Compound & Space group & Method & Lattice constant a [Å] & Lattice constant c [Å] & Density [g/cm³] & Mean distance to the nearest neighbour [Å] & Shortest distance from Mo to its first shell of neighbours [Å] & Longest distance from Mo to its first shell of neighbours [Å] \\
\hline
WMoS2Se2 & P-6m2 & PBE+D3(BJ) & 3.214 & 12.41 & 7.505 & 2.469 & 2.414 & 2.414 \\